{"compound": "In2PdRh", "space_group": "Fm-3m", "system": "lattice parameters set to PdNiIn2 values", "method": "HSE06", "D(E) averaged from about 0.2 eV below to about 0.2 eV above EF [states/eV per atom]": 0.387, "avg. Fermi velocity vF [10⁵ m/s]": 8.929}
{"compound": "Na4P2Ra", "space_group": "R-3m", "method": "HSE06", "wavenumber of the lowest-lying optical phonon at the Brillouin zone centre (negative if imaginary) [cm-1]": 57.14}
{"compound": "Ni2PdZn", "space_group": "P4/mmm", "method": "MACE-MPA-0 (machine-learned potential)", "bulk modulus K [GPa]": 150}
{"compound": "Ni3Pb", "space_group": "P63/mmc", "method": "PBEsol", "D(E) averaged from about 0.2 eV below to about 0.2 eV above EF [states/eV per atom]": 0.693, "G_Hill [GPa]": 60.02, "modulus of elasticity (Hill average) [GPa]": 160.6, "elastic stiffness constant C11 [GPa]": 241.9, "elastic stiffness constant C12 [GPa]": 118.5, "elastic stiffness constant C13 [GPa]": 119.8}
{"compound": "PtRhRuW", "space_group": "Pmmm", "method": "r2SCAN", "mean atomic volume [Å³/atom]": 14.4}
{"compound": "AcAgOSe", "space_group": "P4/nmm", "system": "under biaxial strain of +1% in the (110) plane", "method": "PBEsol", "remark": "doubtful", "average electronic part of the relative permittivity": 7.509, "zero-frequency electronic refractive index (directional average)": 2.740}
{"compound": "AlGa3N3Sb", "space_group": "Cm", "system": "under biaxial strain of -2.4% in the (001) plane", "method": "r2SCAN", "distance from Sb to its farthest first-shell neighbor [Å]": 2.461, "out-of-plane strain normal to (001) [%]": 2.986}
{"compound": "Al2Cu2O3S", "space_group": "Cm", "method": "PBEsol", "G_Hill [GPa]": 51.04, "modulus of elasticity (Hill average) [GPa]": 136.7, "Poisson's ratio (Hill)": 0.339, "longitudinal sound velocity vl (polycrystalline) [km s⁻¹]": 6.563, "shear sound speed (polycrystalline) [km s⁻¹]": 3.239, "θD^el [K]": 484.7}
{"compound": "GaMg2Pt2", "space_group": "C2/m", "method": "HSEsol", "D(E) averaged from about 0.4 eV below to about 0.4 eV above EF [states/eV per atom]": 0.267}
{"compound": "BaB2HfO6", "space_group": "R-3", "system": "+2% uniaxial strain along [11-20], other dimensions held", "method": "PBEsol", "wavenumber of the lowest-lying optical phonon at the Brillouin zone centre (negative if imaginary) [cm-1]": 71.50}
{"compound": "CoPdSn4", "space_group": "P4/mmm", "method": "mBEEF", "mean atomic volume [Å³/atom]": 20.5}
{"compound": "Bi4SSeTe4", "space_group": "P2/m", "method": "SCAN+rVV10", "remark": "doubtful: the gap is so narrow that the bands may be inverted", "electron effective mass [m0]": 0.08}